First-principles data

## Si5Ge3Sn2 (R3m), at 1 GPa
rVV10 results
volume: 24.5 Å³/atom